Simulation summary

We ran r²SCAN on ZnCdTi2O6 [R3] (1/1 superlattice) and found that its formation energy per atom is -2.59 eV per atom.
We ran HSE06 on La2AgAuIn6 [P4mm] (1/1 superlattice) and found that its calculated band gap E_g is 0.00 eV.
When Bi2TaNbO8 [P2] (1/1 superlattice) is calculated with r²SCAN, the formation energy per atom is -2.38 eV per atom.
When Zr3Pb [P63/mmc] is calculated with r2SCAN+rVV10, the calculated band gap E_g is 0.00 eV. Measurements on Zr3Pb (A15, Pm-3n) find a band gap of 0 eV (a metal, no gap).